[r2SCAN meta-GGA] amorphous Si33Te32Sb20Se15 (remark: a learned potential made the glass): static dielectric constant ε_0 = 14.8
[r2SCAN meta-GGA] amorphous Zr55Si38Al7 oxynitride with 34% N (remark: a learned potential made the glass): static dielectric constant ε_0 = 16.1